Simulation summary

The reaction WCl5 → WCl4* + Cl* on bare TiN(100) (1.16 nm² cell) was studied in r2SCAN+rVV10, where its Bader charge of the reacting Ti atom at the transition state equals 1.77 e, its Bader charge of the reacting W atom at the transition state equals 1.49 e and its Bader charge of the reacting Cl atom at the transition state equals -0.67 e.